Computed values

Tl$_{2}$CeAcSe$_{4}$ (space group P2/m)
functional: r2SCAN+rVV10
electron effective mass: 10.00 m0